Computed values

We ran GGA-PBEsol on the (10-10) surface of Y2Pt4InAl (P-3m1) (11.5 Å film) and found that its WF is 3.80 eV.
We ran HSE on the (110) facet of tetragonal AlCuNiZn (P4mm, #99) (8.2 Å thick) (remark: doubtful) and found that its WF is 4.71 eV.
When the (110) facet of Heusler AlNi$_2$V (6.1 Å thick) is calculated with GGA-PBEsol, the WF is 4.58 eV.
We ran rev-vdW-DF2 on a substitutional arsenic impurity at the selenium site (As$_{\mathrm{Se}}$) (next to 1 Nb and 2 Zr) in a sheet of NbSe$_6$Zr$_2$ (1 in every 18 substituted) and found that its WF is 5.26 eV.
When a (001) film of Ti2MoGe2Si4 (about 13 Å thick (on the ordered crystal's own axes), with Pt for the outermost Si) is calculated with GGA-PBEsol, the WF is 4.79 eV.
When a (100) film of CaPdAuGa2 (about 8 Å thick (on the ordered crystal's own axes), with Ag for the outermost Au) is calculated with HSEsol, the WF is 3.88 eV.
When the (110) facet of L21 GaNi$_2$Ta (8.4 Å thick) is calculated with r²SCAN, the WF is 4.56 eV.
When a (010)-oriented slab of As$_4$Au$_2$La$_3$ (thickness ≈ 8 Å, indices referred to the ordered cell, Bi substituted for the outermost As) is calculated with HSE12+SOC, the WF is 4.18 eV.
When the (110) surface of TiIrZn2 (F-43m) (12.9 Å film) is calculated with PBEsol+SOC (remark: doubtful: the cells may differ in a second way, such as a distortion that only some of them made, so their differences needn't come from the stated change), the WF is 4.36 eV.
We ran HSEsol on the (010) surface of La5CoAu2 (Pbam) (12.4 Å film) and found that its WF is 2.64 eV.
We ran rev-vdW-DF2 on the (100) surface of Ta2Pd (Fmmm) (12.7 Å film) and found that its WF is 4.27 eV.
When the (0001) facet of trigonal Ag$_3$AuPt$_2$ (P$\bar{3}$m1, #164) (21.2 Å thick) is calculated with HSE, the WF is 4.75 eV.
When a 2D sheet of monoclinic Se$_6$TaZr$_2$ (C2/m, #12) (2 ML) is calculated with r²SCAN+D3(BJ), the WF is 5.07 eV.
We ran r²SCAN on the (110) surface of Fe3Co2 (P4/mmm) (4.0 Å film) and found that its WF is 4.70 eV.
When the (0001) facet of trigonal Ni$_2$Se$_3$Sn (P$\bar{3}$m1, #164) (10.1 Å thick) is calculated with r²SCAN-L, the WF is 4.56 eV.
We ran HSE on the (101) facet of tetragonal NbV$_5$W$_4$ (P4/mmm, #123) (12.0 Å thick) and found that its WF is 3.90 eV.